Calculated properties

Compound, Space group, Case, Theory, Remark, Result
SrCaVO4, I4mm, -1.6% uniaxial strain along [001], SevenNet-0 (machine-learned potential), -, total energy per atom referenced to zero strain 0.969 meV atom⁻¹; applied uniaxial stress (σ > 0 for tension) -1.112 GPa
MnFe3, P2/m, under +1.12% shear between [001] and [010], MEAM (force field), -, total energy per atom referenced to zero strain 0.463 meV atom⁻¹; shearing stress (τ) 1.117 GPa
Li2Ba2Cd3Sn3, Cm, under biaxial strain of -2.25% in the (100) plane, DFT (PBEsol), "doubtful: the k-mesh, or the interpolation on it, may be too coarse", total energy per atom referenced to zero strain 3.558 meV atom⁻¹; average in-plane stress (tensile positive) -0.686 GPa
ordered Hg0.5Zn0.5S, P3m1, under biaxial strain of +1% in the (11-20) plane, Stillinger-Weber (force field), -, total energy per atom referenced to zero strain 1.705 meV atom⁻¹; average in-plane stress (tensile positive) 1.180 GPa
Y3Ir2Ga2Sb2, C2/m, +0.5% axial strain in the [001] direction, SevenNet-0 (machine-learned potential), -, total energy per atom referenced to zero strain 0.099 meV atom⁻¹; applied uniaxial stress (σ > 0 for tension) 0.309 GPa
BaHgPb, C2/m, "biaxially strained by +4.5% in the (001) plane, cell otherwise fixed", DFT (PBE), -, total energy per atom referenced to zero strain 26.60 meV atom⁻¹; average in-plane stress (tensile positive) 2.362 GPa
2H-CuGaO2, P6_3/mmc, "biaxially strained by +3% in the (0001) plane, cell otherwise fixed", r²SCAN+D3(BJ), -, total energy per atom referenced to zero strain 20.38 meV atom⁻¹; average in-plane stress (tensile positive) 9.445 GPa
YScIn2N4, Cm, under +4.5% shear between [001] and [010], optB88-vdW, -, total energy per atom referenced to zero strain 8.280 meV atom⁻¹; shearing stress (τ) 4.454 GPa
Mn6IrPt, P-6m2, under biaxial strain of +1% in the (0001) plane, vdW-DF-C09, doubtful: it includes the strain energy of another functional's geometry, total energy per atom referenced to zero strain 13.21 meV atom⁻¹
Ba2TiSnO6, Pmm2, "biaxially strained by +1.5% in the (001) plane, cell otherwise fixed", rigid-ion Morse (force field), doubtful, total energy per atom referenced to zero strain 6.502 meV atom⁻¹; average in-plane stress (tensile positive) 4.957 GPa
Hf2ZrNbO8, Pmm2, under biaxial strain of +1.6% in the (001) plane, PET-OMat-S (machine-learned potential), -, total energy per atom referenced to zero strain 9.393 meV atom⁻¹; average in-plane stress (tensile positive) 8.157 GPa
ordered PdNiSi0.5Ge1.5, Pm, +3% axial strain in the [100] direction, MACE-MPA-0 (machine-learned potential), -, total energy per atom referenced to zero strain 3.641 meV atom⁻¹; applied uniaxial stress (σ > 0 for tension) 2.630 GPa
ordered Cd0.8Hg0.2Se, I-4m2, under biaxial strain of +3% in the (100) plane, DFT (LDA), -, total energy per atom referenced to zero strain 12.48 meV atom⁻¹; average in-plane stress (tensile positive) 2.373 GPa
LiNb2O5, Cmmm, +0.75% axial strain in the [010] direction, MACE-MPA-0 (machine-learned potential), -, total energy per atom referenced to zero strain 0.147 meV atom⁻¹; applied uniaxial stress (σ > 0 for tension) 0.489 GPa
NbP, I41md, "+1.6% biaxial strain in the (001) plane, other dimensions held", DFT (PBE), -, total energy per atom referenced to zero strain 11.66 meV atom⁻¹; average in-plane stress (tensile positive) 7.019 GPa
Ge2Si3C3Sn2, R3m, +1% biaxial strain in the (0001) plane, PET-OMat-S (machine-learned potential), -, total energy per atom referenced to zero strain 2.264 meV atom⁻¹; average in-plane stress (tensile positive) 2.075 GPa